Calculations on thiospinel Rh<sub>2</sub>CoS<sub>4</sub> [Fd-3m, cubic] with r2SCAN and HSE06 yield a highest polar longitudinal frequency of 353 cm-1.
With r2SCAN+SOC, we obtain for p-type transport in Sn<sub>2</sub>BeMgAs<sub>4</sub> [I-4, tetragonal] (remark: The undoped crystal's own electrons and holes change the coefficient by 10 μV/K or more up to 10¹⁸ per cm³ at 900 K, and the second set's often at heavier doping and lower temperature too. Those values hang on the gap, and on giving electrons and holes the same relaxation time. r2SCAN usually makes a gap too narrow. HSE06 gives these bands a gap of 1.20 eV) a Seebeck coefficient at 900 K (doping 1e+18 per cm³) of 480 μV/K, a Seebeck coefficient at 900 K (doping 1e+19 per cm³) of 446 μV/K, a Seebeck coefficient at 900 K (doping 1e+20 per cm³) of 261 μV/K and a Seebeck coefficient at 900 K (doping 1e+21 per cm³) of 117 μV/K.